Simulation summary

compound  case  functional  remark  result
amorphous Si3N4, surface groups: 4.3 NH2/nm² + 4.3 NH/nm²  trihydrido(trimethylamine)aluminium adsorbed, 1.16 nm² surface unit cell  transition-state theory on optB88-vdW//r2SCAN+rVV10  not checked against measurements; one patch of a glass that a learned potential made; the slab has a lower form  Arrhenius activation energy of molecular desorption at 250 °C 1.03 eV; log10[k_des,mol (s⁻¹)] at 150 °C 5.2; log10[k_des,mol (s⁻¹)] at 250 °C 7.6; log10[k_des,mol (s⁻¹)] at 350 °C 9.2; log10[k_des,mol (s⁻¹)] at 450 °C 10.3
the gas-phase dissociative ionization e⁻ + RhMe(CO)3 → RhMe(CO)2⁺ + CO + 2 e⁻  -  ωB97M-V//ωB97X-D3(BJ)  not checked against measurements  thermochemical threshold at 0 K 9.08 eV
the (33-68)[1-100] symmetric tilt grain boundary in hcp Ru  -  DFT-PBEsol  the same calculation in r2SCAN missed its lab check  σGB (grain boundary energy) 2.188 J/m²
a shorted capacitor of polar (Pca21) Hf0.5Zr0.5O2 (001) between Mo(110) electrodes  8 cation planes thick, ordered alloy, bcc Mo strained to fit the film, abrupt single-domain model, polarization counted from cubic fluorite, with 1/2 N added for each outermost cation at its top interface, polarized toward the top interface  PBEsol on r2SCAN+rVV10 geometries  not checked against measurements; includes any change in the interface's reconstruction  uncorrected N incorporation energy at the stoichiometric interface, referenced to N2 at 0 K -2.18 eV per N added